First-principles data

At the rev-vdW-DF2 level, a V₈Au(110) slab (space group I4/mmm) (6.3 Å slab) shows a vacuum work function of 4.7 eV.
At the PET-OMAD-S (machine-learned potential) level, the (11-20) surface of Mg2Pb3S3Se2 (space group R3m) (6.0 Å film) shows a surface formation energy of 0.6 J/m².
According to HSE06, an YTaO₄(100) slab (space group Pmn2₁) (7.1 Å slab) has an ionization energy of 6.7 eV.
According to r2SCAN, Cs3H2F (space group I4/mmm) has an E_f of -1.1 eV per atom.